Calculated properties

compound, system, theory, electron affinity [eV]
tellurium dioxide (TeO2), "(001)-oriented film, ca. 9 Å thick, outermost tellurium exchanged for selenium", PBEsol, 3.81